crystal, space group, functional, remark, net spin moment [μB/atom], lab value
europium iron garnet (Eu3Fe5O12), -, PBE, -, 0.7, "saturation moment per atom 0.139 μB (garnet, 0 K)"
BaMn2As2, I4/mmm, SCAN, in its own antiferromagnetic order, 0.0, -